tetragonal silver copper indium sulfide Ag2CuInS4 (I-4, tetragonal), (100)-oriented surface, 8.4 Å film by r2SCAN+D3(BJ)-ATM => work function 5.37 eV
SrCaAu2Zn2 (P-3m1), (11-20) surface, 11.3 Å film by LDA => work function 2.73 eV
trigonal scandium aluminum silicide ScAl2Si2 (P-3m1, trigonal), (0001)-oriented surface, 12.3 Å film by EV93 => work function 3.83 eV
BaGa2Ge2 (Cmcm), (010) surface, 10.7 Å film by HSEsol => work function 3.53 eV
trigonal strontium magnesium gold germanide SrMgAu2Ge2 (P-3m1, trigonal), (11-20)-oriented surface, 8.9 Å film by HSE06 => work function 3.89 eV
Sr4Te3 (R-3m), (11-20) surface, 11.5 Å film by mBEEF => work function 2.54 eV
tetragonal Ta-Ru-Al compound Ta3Ru4Al (P4/mmm, tetragonal), (110)-oriented surface, 4.3 Å film by r²SCAN => work function 4.53 eV
tetragonal Ti-In-Bi compound Ti5InBi2 (I4/mcm, tetragonal), (101)-oriented surface, 12.0 Å film by PBEsol => work function 3.98 eV
tetragonal strontium gold phosphide SrAuP (I4_1md, tetragonal), (100)-oriented surface, 10.7 Å film by SG4 => work function 3.16 eV
tetragonal vanadium tungsten silicide VW2Si6 (I4/mmm, tetragonal), (110)-oriented surface, 4.5 Å film by r2SCAN+SOC => work function 4.32 eV
Sr-Pd-In-Sn compound SrPd2InSn, (100) surface slab, about 9 Å thick (on the ordered crystal's own axes), with Si for the outermost Sn by r²SCAN => work function 3.64 eV
TiTa4W5 (P4/mmm), (110) surface, 9.0 Å film by HSE06 => work function 4.96 eV
rhombohedral Fe-Co compound Fe4Co3 (R-3m, rhombohedral), (0001)-oriented surface, 17.0 Å film by PBEsol => work function 4.07 eV
orthorhombic scandium germanide ScGe (Pnma, orthorhombic), (001)-oriented surface, 5.4 Å film by r2SCAN+SOC => work function 3.62 eV
trigonal Mg-In compound Mg7In2 (P-31m, trigonal), (11-20)-oriented surface, 11.0 Å film by PBEsol => work function 3.63 eV
Ti2N (P-31m), (10-11) surface, 12.9 Å film by HISS => work function 2.81 eV
rhombohedral Ni-Au-Sn compound NiAuSn6 (R-3, rhombohedral), (10-10)-oriented surface, 3.7 Å film by r2SCAN+rVV10 => work function 4.48 eV
monoclinic hafnium tantalum carbide Hf2Ta2C3 (C2/m, monoclinic), (001)-oriented surface, 15.9 Å film by rev-vdW-DF2 => work function 4.12 eV
monoclinic yttrium bismuth selenide Y6BiSe5 (C2/m, monoclinic), (010)-oriented surface, 18.4 Å film by PBEsol => work function 2.85 eV
rhombohedral Ti-Zn compound TiZn6 (R-3m, rhombohedral), (0001)-oriented surface, 13.8 Å film by PBEsol => work function 4.00 eV
BaNiSi (Cmce), (001) surface, 11.3 Å film by r²SCAN => work function 3.81 eV
MgGaAs (C2), (001) surface, 7.5 Å film by rVV10 => work function 3.42 eV
hexagonal niobium palladium silicide NbPdSi (P-62m, hexagonal), (10-10)-oriented surface, 3.7 Å film by LDA => work function 4.74 eV
tetragonal scandium ruthenium nickel silicide ScRuNiSi2 (I-4m2, tetragonal), (100)-oriented surface, 9.6 Å film by optPBE-vdW => work function 4.66 eV